Calculated properties

Calculations on Cu<sub>2</sub>Pt<sub>8</sub>Sb (space group C2/m, monoclinic) with r²SCAN yield an average partial charge on platinum by Bader partitioning of -0.24 e, an average partial charge on copper by Bader partitioning of 0.44 e and an average partial charge on antimony by Bader partitioning of 1.07 e.
With r²SCAN, we obtain for NiRu2Ga3 (space group Cmmm) an atomic volume of 13.0 Å³ per atom.